Simulation summary

the study of adsorption in HSE06+D4 (starting from r²SCAN's structures) predicts that ZnCuAgBr$_4$(0 0 1) (space group I-4) has an adsorption energy E$_{ads}$ of CO calculated using HSE06 with the D4 dispersion correction of -0.72 eV.